Simulation summary

Calculations on TaCrW₂C₃ (space group R3m, #160) with r²SCAN yield an average volume per atom of 11.0 Å³ per atom.
Calculations on BaCrF₆ (space group R3̄m, #166) (FM ordering) with HSEsol yield a net spin moment of 0.25 Bohr magnetons per atom.
With WC, we obtain for Pt₅Ag (space group P4/mmm, #123) (+1.6% (100) biaxial strain, out-of-plane dimension fixed) an electronic DOS in a window of about ±0.2 eV centered on the Fermi energy of 1.509 states/eV per atom.
Calculations on HfSc₂Cu (space group P4/mmm, #123) with MS-PBEl yield an average volume per atom of 20.2 Å³ per atom.